Within RPA@r2SCAN, IrAlO4 (space group Cmmm) is found to have a configurational energy (I41md ordering taken as zero) of 45.12 meV/atom.

Within CHGNet 0.3.0 (machine-learned potential), WSiO4 (space group Pmmm, No. 47) (Pmm2-ordered, unlike-pair fraction 50%) (remark: doubtful: a label or description may not fit the structure that was computed) is found to have a configurational energy (I41md ordering taken as zero) of 26.52 meV/atom.